First-principles data

formula	symmetry	theory	largest longitudinal component of the piezoelectric stress tensor in any direction [C/m²]	maximum longitudinal piezoelectric strain constant [pC/N]	maximum shear piezoelectric charge constant [pC/N]	hydrostatic d coefficient magnitude [pC/N]	maximum longitudinal g coefficient [mV m/N]	max. coupling kt² [%]
Sr3LaP3 (strontium lanthanum phosphide)	P213	r2SCAN+rVV10 and r2SCAN	0.33	6.8	11.8	0.0	32.8	0.6
AgBiIn4S8 (silver bismuth indium sulfide)	R3m	r²SCAN	0.18	2.9	5.4	0.7	21.7	0.2
Cu2AlBS4	I-4	r²SCAN	0.16	1.6	4.2	0.0	21.3	0.2
stannous oxide	P212121	r²SCAN	0.27	10.9	43.6	0.0	92.6	1.2